First-principles data

Q: What does r²SCAN give for a (010) slab of BaCa2Ge3O9 in P-1 (O-terminated, with O, Ba, Ge and O beneath)?
A: The outward shift δz of outer O atoms with respect to mid-slab is -0.16 Å.

Q: What does r2SCAN+rVV10 give for a (130) slab of barium lanthanum silver telluride BaLaAgTe3 in Cmcm (Ag-terminated, with BaTe beneath, from the bulk band edges)?
A: The ionisation energy is 4.40 eV.

Q: What does r2SCAN+rVV10 give for a (11-20) slab of bismuth scandium sulfide Bi3ScS6 in R-3 (Bi-terminated, with S beneath)?
A: The computed surface band gap is 1.93 eV.

Q: What does r²SCAN give for a (001) slab of tantalum chromium phosphide TaCrP in Pnma (Ta-terminated, with P beneath)?
A: The surface formation energy is 2.69 J m-2.

Task: estimate the HSE result for migration of the H interstitial in BAs (zinc-blende, charge state +1) (remark: this method missed its lab check).
Answer: ΔE_m for three-dimensional migration 0.73 eV

Task: estimate the r2SCAN with HSE06 band edges result for a Ni substitutional on Ge (Ni_Ge) in CdGeAsP in Cc.
Answer: number of unpaired electrons (q = 0) 2, number of unpaired electrons (q = -1) 3 and number of unpaired electrons (q = -2) 2

Q: What does r²SCAN give for a (210) slab of magnesium iridium aluminum boride Mg2Ir5AlB2 in P4/mbm (Ir2B2-terminated, with Ir beneath)?
A: The E_vac − E_F is 5.16 eV.

Q: What does HSE give for a randomly mixed alloy of Ta2V0.917Ni0.083O6 in P4_2/mnm?
A: The computed band gap is 1.55 eV.

Q: What does HSE give for a (110) slab of MgCdSi2P4 in I-4 (P-terminated, with CdSi beneath, from the bulk band edges)?
A: The ionisation energy is 6.03 eV.

Task: estimate the r2SCAN+U+rVV10 result for MnP5O15 in P2_1/m.
Answer: net magnetic moment of the monolayer 4 μB per formula unit, monolayer thickness between outermost atomic centers 11.13 Å, interlayer distance in the bulk crystal 8.53 Å and shortest distance between atoms in adjacent layers 2.84 Å

Task: estimate the r2SCAN+rVV10 with HSE06 band edges result for C on Sb's site in wurtzite AlSb in P63mc.
Answer: E(0/-) - E_VBM 0.05 eV and E_CBM - E(0/-) 1.59 eV

Task: estimate the r2SCAN+U result for a randomly mixed alloy of Al0.25V1.75O3 in C2/c.
Answer: ΔH_f -2.61 eV atom⁻¹

Task: estimate the r2SCAN+rVV10 result for a (310) slab of AgC6F5 in Cmcm (terminated by F (out of C2F2), with F (out of C2F2), C, CF (out of C2F), F, C (out of C2F), F, C2F (out of C2F2), C, 2 Ag, C, C2F (out of C2F2) and C beneath).
Answer: surface formation energy 0.17 J m-2

Q: What does r²SCAN give for the (01-12) surface of Ho2Zn17 in R-3m (ending in 3 Zn over 3 Zn and 3 Zn)?
A: The E_vac − E_F is 4.17 eV.

Task: estimate the r²SCAN result for the (111) surface of ZrRh2Pt in P4/mmm (ending in ZrRh2Pt over ZrRh2Pt).
Answer: directionally averaged tensile surface stress 2.0 N/m

Task: estimate the r2SCAN with HSE06 band edges result for S on Se's site in Cu2CdSnSe2S2 in C2 (in the growth that favours it most).
Answer: formation energy (E_F = E_g/2) 0.05 eV